When a H adatom on Ag(111) is calculated with r2SCAN+rVV10, the shortest distance to an Ag atom at the transition state of the lowest-barrier hop is 1.83 Å, the adatom z coordinate at the saddle point of the easiest hop, with the clean surface's topmost atom at z = 0 is 1.16 Å, the q$_{Bader}$ at the saddle point of the easiest hop is -0.23 e and the unsigned Hirshfeld spin moment of the adatom in the transition state for the easiest hop is 0.00 μ_B.